{"formula": "orthorhombic AlCu5AgRh", "sg": "#25", "xc": "DFT (r2SCAN)", "near-Fermi-level density of states (DOS, window half-width ≈ 0.2 eV) [states/eV per atom]": 0.379}
{"formula": "Ir3Ni2Cu", "sg": "P4mm", "xc": "DFT (r2SCAN)", "near-Fermi-level density of states (DOS, window half-width ≈ 0.2 eV) [states/eV per atom]": 1.331}
{"formula": "trigonal Pb2Zr3HfAs2", "sg": "#156", "case": "on the lattice of HfZr3Sb2As2", "xc": "optB86b-vdW", "near-Fermi-level density of states (DOS, window half-width ≈ 0.2 eV) [states/eV per atom]": 0.789}
{"formula": "tetragonal Al5Sc4Mg", "sg": "#123", "case": "-1.5% biaxial strain in the (001) plane", "xc": "hybrid DFT (HSE06)", "near-Fermi-level density of states (DOS, window half-width ≈ 0.2 eV) [states/eV per atom]": 0.424, "elastic strain energy [meV atom⁻¹]": 2.218, "average of the two in-plane principal stresses (tension taken as positive) [GPa]": -1.107}
{"formula": "Zn8AlGa", "sg": "C2/m", "case": "-1.5% biaxial strain in the (001) plane", "xc": "r2SCAN+D4", "near-Fermi-level density of states (DOS, window half-width ≈ 0.2 eV) [states/eV per atom]": 0.283, "average of the two in-plane principal stresses (tension taken as positive) [GPa]": -1.345}
{"formula": "Cd3Sn2Se2Te3", "sg": "C2/m", "case": "-1.5% biaxial strain in the (001) plane", "xc": "DFT (r2SCAN)", "near-Fermi-level density of states (DOS, window half-width ≈ 0.2 eV) [states/eV per atom]": 0.091, "elastic strain energy [meV atom⁻¹]": 3.226, "average of the two in-plane principal stresses (tension taken as positive) [GPa]": -1.256}
{"formula": "monoclinic CGeSi3", "sg": "#12", "xc": "BLYP", "near-Fermi-level density of states (DOS, window half-width ≈ 0.2 eV) [states/eV per atom]": 0.097}
{"formula": "Ti2NbVSi4", "sg": "Pmmm", "case": "-3% biaxial strain in the (010) plane", "xc": "TPSS", "near-Fermi-level density of states (DOS, window half-width ≈ 0.2 eV) [states/eV per atom]": 0.465}
{"formula": "hexagonal CoRuMo", "sg": "#194", "xc": "LAK", "remark": "doubtful: the average over energy may be far from the value at the Fermi level itself, and can even change the other way", "near-Fermi-level density of states (DOS, window half-width ≈ 0.2 eV) [states/eV per atom]": 0.539}
{"formula": "orthorhombic PtCoFe2La2B4", "sg": "#21", "case": "+0.75% uniaxial strain along [001]", "xc": "hybrid DFT (HSE06)", "near-Fermi-level density of states (DOS, window half-width ≈ 0.2 eV) [states/eV per atom]": 0.271, "elastic strain energy [meV atom⁻¹]": 0.801, "stress along the uniaxial loading direction (positive for tension) [GPa]": 2.396}
{"formula": "tetragonal CuThPO", "sg": "#129", "case": "+2% biaxial strain in the (110) plane, other dimensions held", "xc": "DFT (r2SCAN)", "near-Fermi-level density of states (DOS, window half-width ≈ 0.2 eV) [states/eV per atom]": 0.034, "elastic strain energy [meV atom⁻¹]": 11.55, "average of the two in-plane principal stresses (tension taken as positive) [GPa]": 5.882}
{"formula": "trigonal Al2WNb3C2", "sg": "#156", "xc": "SCAN", "near-Fermi-level density of states (DOS, window half-width ≈ 0.2 eV) [states/eV per atom]": 0.352}
{"formula": "cubic Zr6GeSb", "sg": "#200", "case": "on the lattice of Nb6GeSb", "xc": "OFR2", "near-Fermi-level density of states (DOS, window half-width ≈ 0.2 eV) [states/eV per atom]": 1.074}
{"formula": "HfTiNi2Si2", "sg": "Amm2", "xc": "DFT-PBEsol", "near-Fermi-level density of states (DOS, window half-width ≈ 0.2 eV) [states/eV per atom]": 0.634}
{"formula": "Ti2Au2C", "sg": "R-3m", "xc": "hybrid DFT (HSE06)", "near-Fermi-level density of states (DOS, window half-width ≈ 0.2 eV) [states/eV per atom]": 0.289, "G_H [GPa]": 70.30, "Young's modulus (Voigt–Reuss–Hill average) [GPa]": 183.4, "second-order elastic constant C11 [GPa]": 261.9, "second-order elastic constant C12 [GPa]": 99.71, "second-order elastic constant C13 [GPa]": 105.0}
{"formula": "rhombohedral phosphorus (P)", "sg": "#166", "xc": "HSE03", "near-Fermi-level density of states (DOS, window half-width ≈ 0.2 eV) [states/eV per atom]": 0.110}
{"formula": "tetragonal InVHf2", "sg": "#123", "case": "-0.5% biaxial strain in the (001) plane", "xc": "r2SCAN+rVV10", "near-Fermi-level density of states (DOS, window half-width ≈ 0.2 eV) [states/eV per atom]": 0.959, "Fermi-surface average of v_F [10⁵ m/s]": 3.078, "elastic strain energy [meV atom⁻¹]": 0.398, "average of the two in-plane principal stresses (tension taken as positive) [GPa]": -0.686}
{"formula": "tetragonal AlCu4Lu5", "sg": "#123", "xc": "DFT (r2SCAN)", "near-Fermi-level density of states (DOS, window half-width ≈ 0.2 eV) [states/eV per atom]": 0.542, "G_H [GPa]": 43.37, "Young's modulus (Voigt–Reuss–Hill average) [GPa]": 110.7, "second-order elastic constant C11 [GPa]": 127.9, "second-order elastic constant C12 [GPa]": 55.56, "second-order elastic constant C13 [GPa]": 63.11}
{"formula": "orthorhombic SiCAs2", "sg": "#31", "xc": "r2SCAN+D3(BJ)", "near-Fermi-level density of states (DOS, window half-width ≈ 0.2 eV) [states/eV per atom]": 0.051}
{"formula": "MgLaNi2Bi2", "sg": "P-3m1", "xc": "DFT (LDA)", "near-Fermi-level density of states (DOS, window half-width ≈ 0.2 eV) [states/eV per atom]": 0.607}
{"formula": "tetragonal Ga5CoU", "sg": "#123", "case": "+1.5% biaxial strain in the (001) plane, other dimensions held", "xc": "WC", "near-Fermi-level density of states (DOS, window half-width ≈ 0.2 eV) [states/eV per atom]": 0.677}
{"formula": "tetragonal CrTiN", "sg": "#129", "xc": "DFT-PBEsol", "near-Fermi-level density of states (DOS, window half-width ≈ 0.2 eV) [states/eV per atom]": 0.583, "G_H [GPa]": 167.3, "Young's modulus (Voigt–Reuss–Hill average) [GPa]": 418.1, "second-order elastic constant C11 [GPa]": 507.0, "second-order elastic constant C12 [GPa]": 167.3, "second-order elastic constant C13 [GPa]": 157.1}
{"formula": "cubic PdPt7", "sg": "#225", "xc": "WC", "near-Fermi-level density of states (DOS, window half-width ≈ 0.2 eV) [states/eV per atom]": 1.879}
{"formula": "rock salt niobium monocarbide", "sg": "#225", "xc": "DFT (r2SCAN)", "near-Fermi-level density of states (DOS, window half-width ≈ 0.2 eV) [states/eV per atom]": 0.352, "Fermi-surface average of v_F [10⁵ m/s]": 8.438, "G_H [GPa]": 210.9, "Young's modulus (Voigt–Reuss–Hill average) [GPa]": 516.5, "second-order elastic constant C11 [GPa]": 679.3, "second-order elastic constant C12 [GPa]": 129.3, "measured": "shear modulus = 188 GPa (B1, 300 K), Young's modulus = 580 GPa, C11 = 620 GPa (rock salt, single crystal), C12 = 200 GPa (rock salt, single crystal)"}